We ran r2SCAN+rVV10 on the band of the rock of SiH2 bonded to two Si (the higher in wavenumber of 2 such; one mode per cell) at the reacting site before the step H* + H* → H2(g) (with one atom from each of two neighbouring top atoms that aren't dimerised (SiH-H and SiH-H); each site atom also has an outer H) on Si(001)-(2×1):H surface (2.4 nm² supercell) (remark: not checked against measurements; this method's intensities are noisy on Si and Ge, and weak ones by twofold or more; less sure, as it couples to atoms that were held) and found that its surface-normal component of the infrared intensity per cell is 0.3 km/mol. We ran DFT (PBEsol) on the band of the Si-O stretch of OH bonded to Si (mixed with the motion of the slab's own bonds; 4 modes per cell) at the reacting site before the step O-H* + SiMe2(NMe2)2 → O-SiMe(NMe2)2* + CH4 on a-SiO2 surface at a coverage of 4.1 OH/nm² (1.5 nm² supercell) (remark: not checked against measurements; one small patch, and a learned potential made the glass) and found that its surface-normal component of the infrared intensity per cell is 230 km/mol.